Simulation summary

HSE06 run on PtGeS [Pca21], carriers: electrons finished: least vertical distance from the electrons' band to the next, near its edge, in HSE06 without spin-orbit coupling, up to 5 eV = 0.35 eV